DFT results

Formula  Space group  System  Theory  Remark  Result
wurtzite-type ZnO with lithium substituted on 25% and gallium on 25% of the cation sites  -  zero stress, one Zn24Li12Ga12O48 special quasirandom structure (SQS)  DFT (r2SCAN)  not checked against measurements  longitudinal sound speed along c at open circuit 6.23 km/s
GaN:Y (16.7 cat%), layered hexagonal structure with the layers fixed flat  -  film constrained in plane to the (0001) net of the wurtzite phase, equibiaxial strain +3%, alloy modeled by one Ga40Y8N48 SQS  r2SCAN+rVV10  -  volume per cation site 23.91 Å³; c/a ratio 1.426; mean in-plane stress (positive if tensile) -3.7 GPa
2H-WSe2  P6_3/mmc, hexagonal  Be on the W site (Be(W))  r2SCAN+rVV10 with HSE06 band edges  a further charge may be stable  highest stable charge 0.00 e
the reaction Hf(N(CH3)2)(NH3)* → Hf(N(CH3)2)* + NH3* on Hf/N-terminated HfN(100)  -  -  RPBE//rev-vdW-DF2  this method puts whole depositions too far uphill; the program warned about an electronic state  reaction energy (each species adsorbed separately) 0.23 eV
indium in place of an tungsten atom in amorphous WN  -  average over sites  PBEsol on r2SCAN geometries  not checked against measurements; a learned potential made the glass  substitution energy (against bulk In and bulk W) 2.33 eV
amorphous multicomponent oxide with In, Ga and Zn cations in a mole ratio of 3:1:2  -  Ga atom (neighbours O at 1.83, 1.84 and 1.85 Å; H at 1.60 Å; nearest metal Ga at 3.10 Å; 1.6 Å from the defect) at an O vacancy holding two H (charge +2; as one H on metal and a hydroxyl; the missing O was bonded to 2 In and 1 Ga; nearest metals Ga at 1.8 Å, In at 2.2 Å, In at 2.4 Å, Ga at 3.4 Å and Zn at 3.5 Å)  r2SCAN ΔSCF  not checked against measurements; a learned potential made the glass; without the cell's charged background, about 0.2 eV higher per unit of positive charge  core-level Ga 2p binding-energy shift (relative to its element's mean in the defect-free film) 0.49 eV
second intermediate in the aqueous cleavage of the Si-O bond of SiH3-OSiH3 (a cluster model of hydrogen silsesquioxane) by HF  -  3 further explicit waters, etchant at 1 mol/L, associative path; at this point: adduct  ωB97M-V/SMD//B3LYP-D4  -  Si-O Wiberg bond order (bond to the leaving group) 0.23; intrinsic atomic orbital charge on the central Si 1.04 e; intrinsic atomic orbital charge on the leaving O -0.88 e; Si-F Wiberg bond order (new bond) 0.50
P at the Σ19 (116)[1-10] symmetric tilt grain boundary in bcc Mo  -  substituting on the most compressed Mo site, one solute atom per 0.61 nm²  DFT (r2SCAN)  this method missed its lab check  segregation energy from a substitutional site in bulk Mo (negative if bound) -2.52 eV
β-Si3N4(0001) with 6.0 NH2 and 6.0 NH per nm²  -  band of the rock of CH3 bonded to N (the highest in wavenumber of 4 such; 2 modes per cell) at the reacting site after the step N-H* + HfCp(NMe2)3 → N-Hf(C5H5)(NMe2)2* + HNMe2, 1.5 nm² cell  DFT (PBEsol)  not checked against measurements; the product may have lower forms; rough, from few k-points  infrared intensity (per cell, summed over both in-plane directions) 84 km/mol
freestanding HfO2 membrane with (100) faces and 6 cation layers, derived from the polar oIII polymorph (Pca2_1)  -  polar c axis, +1.5% in-plane biaxial strain, unpassivated  r2SCAN+rVV10  not checked against measurements  energy of the equally strained crystal that it was cut from relative to the bulk monoclinic (P21/c) phase without strain 66.2 meV per cation
(2×1) Si(001) at zero adsorbate coverage  -  reaction SiH3Cl(g) → SiH2Cl* + H* (dissociative adsorption) at facing atoms of two dimer rows (bare Si and bare Si), simulation cell of area 2.36 nm²  transition-state theory on rev-vdW-DF2//r2SCAN+rVV10  r2SCAN+rVV10 missed its lab check on barriers  log10 of the rate of crossing the barrier in s⁻¹ (from the gas at 1 Torr, per free site, 400 °C) 4.0; log10 of the rate of crossing the barrier in s⁻¹ (from the gas at 1 Torr, per free site, 600 °C) 3.5; log10 of the rate of crossing the barrier in s⁻¹ (from the gas at 1 Torr, per free site, 800 °C) 3.2; log10 of the rate of crossing the barrier in s⁻¹ (from the gas at 1 Torr, per free site, 1000 °C) 3.1; log10 of the rate constant of crossing the barrier in s⁻¹ (from the adsorbed state, 400 °C) 11.8; log10 of the rate constant of crossing the barrier in s⁻¹ (from the adsorbed state, 600 °C) 11.9
H interstitial defect in amorphous InGaZnO4  -  168-atom cell, configuration 5  HSE06 (relaxed in HSE06)  a learned potential made the glass; not checked against measurements; the RPA puts such levels lower in energy  transition level below conduction band (+1/-1, between each charge's most stable site, counting only the hydride at -1) -0.70 eV; transition level below conduction band (+1/-1, between each charge's most stable site) -0.22 eV
pyridine adsorbed on Ru(0001), with a full layer of H in fcc hollows  -  coverage 0.99 per nm², intact  vdW-DF2  not checked against measurements  adsorption energy (negative if bound) -0.42 eV
sulfur incorporated on the nickel sublattice at the Σ5 (310) symmetric tilt grain boundary about [001] in CsCl-type NiAl  -  solute concentration per unit boundary area: 1.29 nm⁻²  LAK + Landauer transport  the same calculation in r2SCAN missed its lab check on pure metals' clean boundaries; may not be converged  specific resistance added to the clean boundary's 0.227 fΩ m²; specific resistance 0.822 fΩ m²; mean electron reflection probability 45.0 %; Landauer conductance per area 0.5481 ×10¹⁵ S/m²
the reaction Rh(EtCp)* → Rh(cyclo[C(CHCH3)CHCHCHCH])* + H* on Rh(111)  -  -  rev-vdW-DF2  -  C-H distance in the transition state (breaking bond) 1.57 Å; magnitude of the transition state's imaginary frequency (rigid slab) 924 cm-1; net Bader charge on the adsorbate in the transition state 0.19 e; zero-point correction to the forward barrier -0.18 eV
one added water molecule (whole or as two hydroxyls) in amorphous In-Zn oxide (In:Zn = 5:1)  -  Fermi level at the conduction band minimum, against water vapour  HISS  a learned potential made the glass; not checked against measurements, and a related check on crystals missed; without dispersion  standard deviation over sites beside voids of the formation energy (charge 0, as two hydroxyls) 0.25 eV; standard deviation over sites beside voids of the formation energy (charge 0, as a whole molecule) 0.43 eV